First-principles data

Within HSE06@PBE, alpha-B6O (+1.6% uniaxial strain parallel to [1-100]) is found to have a computed smallest direct gap of 2.792 eV.
trigonal Mg2CaSb2 in P-3m1, trigonal ((0001) biaxial strain, ε = +1.5%) was studied in GW (G₀W₀@PBEsol), where its computed smallest direct gap equals 1.673 eV.
Within GW (G₀W₀@PBEsol), trigonal GaIn3Se3S in P3m1, trigonal ((0001) biaxial strain, ε = +1%) is found to have a computed smallest direct gap of 0.835 eV.
Within DFT-PBE, CaMgF4 in Cmc21 (at 16 GPa) is found to have a computed smallest direct gap of 7.418 eV.